Calculations on CsCdCoH<sub>6</sub> (space group P312) (at 6 gigapascals) with HSE06 hybrid DFT yield a calculated bandgap of 3.38 eV. With r2SCAN meta-GGA, we obtain for Y4SbTe3 (space group Cmmm) a V/N of 29.5 A^3/atom. Calculations on RuNiSi (space group P4/nmm) (on the lattice of PtNiSi) with AM05+SOC yield a DOS near E<sub>F</sub> (about ±0.2 eV) of 1.140 states/eV per atom, a largest on-site spin moment of 0.619 μB and a max. abs. orbital moment on a single atom of 0.041 μB. Calculations on Ta<sub>3</sub>NbW<sub>2</sub>Pt<sub>2</sub> (space group Pmm2) with MS-B86bl yield a DOS near E<sub>F</sub> (about ±0.2 eV) of 0.778 states/eV per atom.